Hf₂CSe (P6₃/mmc), neutral vacancy on the hafnium sublattice (VHf), supercell of 32 atoms | PBEsol | average DOS within approximately ±0.4 eV of the Fermi level: 0.223 states/eV per atom
Al2Ge2O7 (P21/m), Si substituting for Ge (site 1 of 2), 1 in 8 | PBEsol | calculated widest band gap in the vicinity of the Fermi level: 3.030 eV | calculated energy separation between the highest filled and lowest empty states: 3.030 eV
YAgSSe (R-3m), (0001) surface, 10.9 Å film | LDA | E_vac − E_VBM: 6.46 eV
MgTiIrGa (110) surface (F4̄3m), t_film = 15.3 Å | GAM | WF: 3.84 eV
NbRhCoGa (I4̄m2), neutral vacancy on the gallium sublattice (VGa), 32-atom host supercell, chemical potentials taken from the elemental phases | HSE06 (remark: doubtful: it includes the strain energy of another functional's geometry) | defect formation energy: 2.94 eV
BaMn₂PAs (I4mm), tellurium incorporated on the arsenic sublattice (TeAs), substituted fraction x = 1/5 | r2SCAN | spin polarisation of the electronic states near the Fermi level: -30.12 % | total spin moment per cell: 44.61 μ_B | highest spin moment of any atom: 4.117 μ_B
Ga₃Al₅P₄As₄ (R3m) | LDA | calculated widest band gap in the vicinity of the Fermi level: 1.006 eV | calculated energy separation between the highest filled and lowest empty states: 1.006 eV
Hf₂RuSi₂ (C2/m), cobalt incorporated on the ruthenium sublattice (CoRu), substituted fraction x = 1/6 | r2SCAN | substitution energy: 0.47 eV
AgSbS2 (Pnma), (100) surface, 12.3 Å film | HSEsol+SOC (remark: doubtful: it includes the strain energy of another functional's geometry) | surface energy: 0.41 J/m²
Pd₂CuIn (112̄0) surface (P3m1), t_film = 4.4 Å | r2SCAN | average DOS within approximately ±0.2 eV of the Fermi level: 0.871 states/eV per atom
LaAu₆Si₂ (P4/mmm), indium incorporated on the silicon sublattice (InSi), substituted fraction x = 1/8 | MS0 (remark: doubtful: it includes the strain energy of another functional's geometry) | substitution energy: 0.15 eV
Ti₅Pt₅Ge₂Si₃ (Imm2) | SevenNet-l3i5 (machine-learned potential) | formation energy per atom: -0.93 eV per atom
In₃GaAl₂P₃Sb₂As (R3) | PBEsol | atomic volume: 25.9 Å^3/atom
rhombohedral BiFeO₃, phosphorus incorporated on the bismuth sublattice (PBi), substituted fraction x = 1/8 | HISS | calculated widest band gap in the vicinity of the Fermi level: 3.701 eV | calculated energy separation between the highest filled and lowest empty states: 3.701 eV | total spin moment per cell: 0.000 μ_B | highest spin moment of any atom: 4.164 μ_B
InSnSb (P63mc) | PBEsol | lowest q = 0 optical phonon frequency ν_opt (minus sign if imaginary): 48.65 cm^-1
Zr₃Nb₃Pt₂ (R32) | PET-OMAD-S (machine-learned potential) | bulk modulus K: 161 GPa
CaZn (Pm-3m), (101) surface, 10.2 Å film | OFR2 (remark: doubtful: it includes the strain energy of another functional's geometry) | surface energy: 0.72 J/m²
In₃PSb₂ (112̄0) surface (P3̄m1), t_film = 8.0 Å | r2SCAN (remark: doubtful: it includes the strain energy of another functional's geometry) | surface energy: 0.47 J/m²
BaRhTeO6 (P312), (11-20) surface, 5.2 Å film | HSE06 | calculated energy band gap: 2.01 eV
GdFeO3-type LaTiO₃, selenium incorporated on the oxygen sublattice (SeO) (4-fold site), substituted fraction x = 1/24 | GAM | average DOS within approximately ±0.4 eV of the Fermi level: 0.860 states/eV per atom
CoPd₅As (P4/mmm), neutral native arsenic interstitial (Asᵢ), supercell of 28 atoms | PBEsol+DMFT | maximum dynamically screened moment of a d shell in the paramagnetic state: 1.896 μ_B | largest equal-time local magnetic moment of any d shell: 2.021 μ_B
GeS₂ (P4₂/nmc), chromium incorporated on the germanium sublattice (CrGe), substituted fraction x = 1/8 | rVV10 (remark: doubtful: the moment doesn't fit the electron count, so bands are partly filled on this k-mesh) | total spin moment per cell: 0.889 μ_B | highest spin moment of any atom: 0.932 μ_B
Y₃IrAu₂In₃ (101̄0) surface (P6̄2m), t_film = 13.2 Å | vdW-DF-C09 (remark: doubtful: it includes the strain energy of another functional's geometry) | surface energy: 1.63 J/m²
Ru₅PdGa₆ (C2/m) | r2SCAN+SOC | average DOS within approximately ±0.4 eV of the Fermi level: 0.563 states/eV per atom
In₄HgSe₃ (110) surface (Pmn2₁), t_film = 12.0 Å | LDA | E_vac − E_CBM: 4.13 eV
Ba3Sc2NbO9 (P-3m1), neutral Ba vacancy (site 1 of 2), 30-atom cell, from the pure elements | PBEsol | defect formation energy: 9.27 eV
Cs₃TlGa₂O₆ (C2/m) | r2SCAN | electron effective mass: 0.33 m_0
Sc₂Co₃Al (R3̄m), neutral vacancy on the aluminum sublattice (VAl), supercell of 24 atoms | r2SCAN | mean outward NN displacement Δr around the defect: -0.085 Å | max. displacement of host atoms: 0.087 Å
VMo7 (R-3m), Hf substituting for V, 1 in 4 | rev-vdW-DF2 (remark: doubtful: it includes the strain energy of another functional's geometry) | substitution energy: 0.04 eV
YMnCrSi₂ (I4̄m2) | PBEsol+DMFT | maximum dynamically screened moment of a d shell in the paramagnetic state: 2.618 μ_B | largest equal-time local magnetic moment of any d shell: 3.129 μ_B
Cd₂Mg₅ZnTe₈ (Amm2) | PBEsol | harmonic average of the effective mass of holes over crystal directions: 0.308 m_0 | ΔH_mix relative to CdZn₃Te₄ (Pmm2) and CdMg₃Te₄ (Pmm2): 5.266 meV/atom
Li₄OBr₂ (I4/mmm) | r2SCAN+D3(BJ)-ATM | calculated direct gap E_g,dir: 5.748 eV